First-principles data

r2SCAN meta-GGA predicts that a (001)-oriented Co6Fe5Si surface in #71 (d_slab = 11.8 Å) has a surface energy γ of 2.8 J m-2.
r2SCAN meta-GGA gives Br substituting for Te in MgPd7Te2 in Fmmm (1 in 6) a substitution energy E_sub of 1.1 eV.
r2SCAN meta-GGA gives Ge replacing As (Ge(As)) (site 1 of 2) in Ga3In3P4As2 in #1 (1/6 substitution) a cell length a of 4.043 Å, a b of 8.183 Å, a lattice constant c of 9.127 Å, an average of the 4 shortest interatomic distances from the doping site of 2.510 Å and a volumetric strain based on volume per atom of -0.063 %.
r2SCAN meta-GGA predicts that the (001) surface of MnP-type NiSi in Pnma (13.8 Å film) has a work function φ of 4.5 eV. In the lab, NiSi (Pnma) shows a work function of 4.84 eV.